LiAlC (P4/nmm), (1 0 3) face
functional: r2SCAN meta-GGA
remark: perhaps lowered by a distortion
surface energy σ: 1.04 J/m²

delta-MoN (P63mc), (10-11) surface
functional: DFT (PBEsol)
surface energy σ: 2.48 J/m²

ordered AcGa0.5Al0.5O3 (Fm-3m), (2 1 0) face
functional: r2SCAN meta-GGA
surface energy σ: 1.45 J/m²

CuAl3O6 (R3), (01-12) face
functional: r2SCAN+U
surface energy σ: 1.67 J/m²

Zr2Si3 (Pmmn), (0 0 1) face
functional: DFT (PBEsol)
surface energy σ: 1.71 J/m²

MgTaOsIr (F-43m), (1 1 1) face
functional: r2SCAN meta-GGA
remark: may be polar
surface energy σ: 3.16 J/m²

ordered Ta1.5Nb0.5Si (Fmm2), (0 1 0) face
functional: r2SCAN meta-GGA
surface energy σ: 2.98 J/m²

Sr2ScInO4F2 (P21/c), (012) surface
functional: r2SCAN meta-GGA
surface energy σ: 1.02 J/m²

LaWN3 (Pna2_1), (1 1 0) face
functional: r2SCAN meta-GGA
remark: may be polar
surface energy σ: 1.63 J/m²

MgZnGe2Te5 (P3m1), (01-11) face
functional: r2SCAN+rVV10
surface energy σ: 0.28 J/m²

Co3Si7 (Im-3m), (111) surface, no spin
functional: r2SCAN meta-GGA
remark: may be polar
surface energy σ: 1.59 J/m²

τ4-FeAl3Si2 (Pbcn), (1 0 0) face, no spin
functional: r2SCAN meta-GGA
surface energy σ: 1.42 J/m²

KNbO2 (P6_3/mmc), (0001) face
functional: r2SCAN meta-GGA
remark: may be polar
surface energy σ: 1.99 J/m²

double perovskite Ca2FeTaO6, (0 0 1) face
functional: r2SCAN+U
surface energy σ: 1.33 J/m²

BaMg2Bi2 (I4/mmm), (1 0 3) face
functional: r2SCAN+rVV10
surface energy σ: 0.50 J/m²

La3InTe2 (Immm), (0 1 0) face
functional: r2SCAN+rVV10
surface energy σ: 0.69 J/m²

TaVC2 (I4_1/amd), (1 0 0) face
functional: r2SCAN meta-GGA
surface energy σ: 1.56 J/m²

SrBiZnVO6 (Pnma), (1 1 1) face
functional: r2SCAN meta-GGA
surface energy σ: 0.75 J/m²

Fe6Sn2B (P-62m), (21-30) face
functional: r2SCAN meta-GGA
surface energy σ: 1.18 J/m²

KBeAs (P63/mmc), (11-22) surface
functional: r2SCAN+rVV10
surface energy σ: 0.69 J/m²

Nb2Fe2CoSi (Cmcm), (1 1 3) face
functional: r2SCAN meta-GGA
surface energy σ: 2.69 J/m²

Cu2ZnSiO4 (I-42d), (1 1 0) face
functional: r2SCAN meta-GGA
remark: may be polar
surface energy σ: 1.06 J/m²

TlIn2F7 (Imm2), (0 1 0) face
functional: r2SCAN+rVV10
surface energy σ: 0.62 J/m²

NbOsSi (Pnma), (112) surface
functional: r2SCAN meta-GGA
surface energy σ: 2.41 J/m²